formula	symmetry	experimental value	method	result
CuCN	R3m	-	r²SCAN+D4	net spin moment 0.0 μB per atom
CaBeSi	P6_3/mmc, No. 194	-	r²SCAN+rVV10	density 2.26 g/cm³; signed distance to the hull of all other phases (positive above) 28 meV atom⁻¹; cohesive energy 4.05 eV atom⁻¹; density of states at the Fermi level 0.21 per eV per atom
Zn2Al	P6_3/mmc, No. 194	-	r2SCAN meta-GGA	volume per atom 15 Å³/atom
CaAu2BeGa	P4/nmm	-	r2SCAN meta-GGA	volume per atom 19 Å³/atom
CuAlSi2As4	I-4, No. 82	-	r2SCAN meta-GGA	ε_∞ (r2SCAN) 12.04
Zr3Nb2Sn3B	P6_3/mcm, No. 193	-	DFT (PBEsol)	PBEsol orientation-averaged coefficient of linear thermal expansion α at 300 K in the full quasiharmonic approximation 7.5 10⁻⁶/K; fraction of the positive thermal expansion canceled by negative-Grüneisen modes at 300 K (PBEsol) 0.0 %
I-phase Cu2MoS4	-	-	an independent-particle absorption spectrum (r²SCAN+rVV10, shifted to HSE06's gap)	photovoltaic efficiency limit for an absorber thickness of 100 nm 10.9 %; 589 nm birefringence 0.462; n(589 nm) 3.27; calculated absorption onset offset E_onset − E_g 0.38 eV
Ca2Mg2In	I4/mmm, No. 139	-	r2SCAN meta-GGA	width of the photon-energy range with indefinite permittivity 0.00 eV; C* (CIE L*C*h) 4; lightness in CIE L*a*b* colour space 90; a* -1; CIELAB yellow-blue coordinate b* 4; minimum plasma energy over polarizations 4.13 eV
AgMo3Se3	Imma, No. 74	-	r²SCAN+rVV10	heat of formation -0.4 eV atom⁻¹
L12 ScPd3	-	-	r2SCAN meta-GGA	net spin moment 0.0 μB per atom
Rb3AuPb4H2	Cm, No. 8	-	r²SCAN+rVV10	net spin moment 0.0 μB per atom
YBiCu2S4	P3m1, No. 156	-	r2SCAN meta-GGA	density 5.48 g/cm³
KIn4Cl5	I-4, No. 82	-	r²SCAN+rVV10	density 3.88 g/cm³; signed distance to the hull of all other phases (positive above) 40 meV atom⁻¹; cohesive energy 3.05 eV atom⁻¹
Cu2ZnGeO4	Pc, No. 7	-	r2SCAN meta-GGA	heat of formation -1.2 eV atom⁻¹
CaBeGe	P4/nmm	-	r²SCAN+rVV10	solar-weighted absorptance of a planar surface 59 %; −ε′/ε″ (633 nm) 0.00; spectral reflectance at 633 nm 40 %; luminous transmittance in daylight (10 nm film) 27 %; variation of reflectance R with polarisation at 633 nm 6 points
NbNiB	Cmcm	-	r2SCAN meta-GGA	intrinsic resistivity at 300 K 28 μΩ-cm
NbNi5Ga4	P-3m1, No. 164	-	r2SCAN meta-GGA	volume per atom 13 Å³/atom
rock-salt BeSe	-	BeSe (F-43m): cohesive energy 725 kJ/mol, or 3.76 eV per atom (heats of formation); BeSe (sphalerite, F-43m): density 4.315 g/cm³	r2SCAN meta-GGA	density 4.91 g/cm³; signed distance to the hull of all other phases (positive above) 610 meV atom⁻¹; cohesive energy 3.49 eV atom⁻¹
AgSbS2	R-3m, No. 166	-	r²SCAN+rVV10	net spin moment 0.0 μB per atom
RbPb2Ta3O10	Amm2, No. 38	-	r2SCAN meta-GGA	net spin moment 0.0 μB per atom
TiGeO3	R-3, No. 148	-	r2SCAN meta-GGA	calculated energy band gap 1.4 eV
LaNi2Sb2	P4/nmm, No. 129	-	r2SCAN meta-GGA	heat of formation -0.7 eV atom⁻¹
LaY3I2O12Cl2	P2_12_12, No. 18	-	r2SCAN meta-GGA	density 5.18 g/cm³; signed distance to the hull of all other phases (positive above) 46 meV atom⁻¹; cohesive energy 4.92 eV atom⁻¹
Ti4InB2C2	R3m	-	r2SCAN meta-GGA	intrinsic resistivity at 300 K 14 μΩ-cm